Simulation summary

HSE06 hybrid DFT gives BeZn₂Hg₂Te₅ (#6) (remark: doubtful: it includes the strain energy of another functional's geometry) an energy of mixing from BeZn4Te5 and BeHg4Te5 in the R3m structure of 4.236 meV/atom.

LC-ωPBE gives BeZnHg3Te5 (Pm) (remark: doubtful: it includes the strain energy of another functional's geometry) an energy of mixing from BeZn4Te5 and BeHg4Te5 in the R3m structure of 1.989 meV/atom.